r²SCAN run on orthorhombic CdMgO5Zn3(130) slab [Pna2_1] finished: surface energy = 1.1 J/m2